{"formula": "Ag4SiO4", "sg": "P42/n, No. 86", "xc": "DD-r2SCANH with spin-orbit coupling", "calculated band gap [eV]": 2.32}
{"formula": "Ba2MnUO6", "sg": "Fm-3m", "xc": "r²SCAN", "energy of formation [eV per atom]": -3.12}